First-principles data

r²SCAN+rVV10 gives Rb3La3PuSe8 (space group R-3m) a NN Pu–Se separation of 2.85 angstrom, a NN La–Se separation of 3.01 angstrom and a NN Rb–Se separation of 3.45 angstrom.

r²SCAN+U gives CsNpBr6 (space group P-31c) a NN Np–Br separation of 2.69 angstrom and a NN Cs–Br separation of 3.76 angstrom.

r²SCAN+rVV10 predicts that Rb2BaCaCl6 (space group P21/c) has a NN Ca–Cl separation of 2.72 angstrom, a NN Ba–Cl separation of 3.01 angstrom and a NN Rb–Cl separation of 3.25 angstrom.

r²SCAN+rVV10 predicts that Li2SbBr6 (space group Pnnm) has a NN Li–Br separation of 2.66 angstrom and a NN Sb–Br separation of 2.69 angstrom.

r²SCAN+U predicts that Rb3LaNp2O9 (space group P-3m1) has a NN Np–O separation of 2.01 angstrom, a NN La–O separation of 2.40 angstrom and a NN Rb–O separation of 3.06 angstrom.

r²SCAN+rVV10 gives CsTlPbS2 (space group C2/m) a NN Pb–S separation of 2.63 angstrom, a NN Tl–S separation of 2.70 angstrom and a NN Cs–S separation of 3.48 angstrom.

r2SCAN predicts that ScCo2GaC (space group Cmcm) has a NN Co–C separation of 1.71 angstrom, a NN Co–Ga separation of 2.35 angstrom and a NN Sc–C separation of 2.50 angstrom.

r2SCAN predicts that MnInZrSe3 (space group Cmcm) has a NN Mn–Se separation of 2.47 angstrom, a NN Zr–Se separation of 2.75 angstrom and a NN In–Se separation of 3.25 angstrom.

r2SCAN gives Ti2AgZn (space group P4/mmm) a NN Ti–Zn separation of 2.77 angstrom and a minimum Ag–Ag interatomic distance of 2.84 angstrom.

r2SCAN gives Mg8Rh2Ag (space group C2/m) a NN Mg–Rh separation of 2.67 angstrom and a NN Mg–Ag separation of 2.82 angstrom.

r2SCAN gives BaZnSi (space group P63/mmc) a NN Zn–Si separation of 2.51 angstrom and a NN Ba–Zn separation of 3.52 angstrom.

r2SCAN predicts that YPtGa5 (space group P4/mmm) has a NN Pt–Ga separation of 2.57 angstrom, a minimum Ga–Ga interatomic distance of 2.76 angstrom and a NN Y–Ga separation of 2.97 angstrom.